DFT results

ordered In0.8Al0.2P0.2Sb0.8 [R3m] by DFT-HSE06 => enthalpy of formation -0.20 eV atom⁻¹
FeAsF6 [R-3] by DFT-HSE06 (remark: not the ground state) => enthalpy of formation -2.29 eV atom⁻¹